Computed values

Within r2SCAN, CaZnCdGaAl [C2] is found to have an average distance from Cd to its 5 nearest neighbors of 2.723 Å. CdAl4O7 (cadmium aluminum oxide) [C2/c] was studied in r2SCAN, where its average distance from Cd to its 5 nearest neighbors equals 2.279 Å.